[DD-PBE0 on HSE06 geometries] α-alumina, complex formed by a N-on-O substitution and a N-on-O substitution (N_O–N_O), charge -1, spin 1/2, about C1 symmetry, nucleus: Al with 2 N at 1.84 to 1.99 Å and 4 O at 1.87 to 2.09 Å, 1.99 Å from the atom with the most spin (remark: the isotropic part lacks core polarization): isotropic ²⁷Al hyperfine coupling a = -34.2 MHz, axial ²⁷Al hyperfine coupling b (A∥ = a + 2b) = 2.62 MHz
[r2SCAN on HSE06 geometries] aluminum nitride (AlN), antisite N on the Al sublattice (N_Al), charge -1, spin 1/2, about Cs symmetry, nucleus: Al with 4 N at 1.87 to 1.95 Å, 2.33 Å from the atom with the most spin, mean of 2 alike (remark: the isotropic part lacks core polarization): isotropic ²⁷Al hyperfine coupling a = 14.7 MHz, axial ²⁷Al hyperfine coupling b (A∥ = a + 2b) = 1.76 MHz